Within r2SCAN, rock-salt CaO (temperature: 600) is found to have a lattice thermal conductivity along c at 600 K by the Boltzmann equation in r2SCAN of 12.35 W/(m K).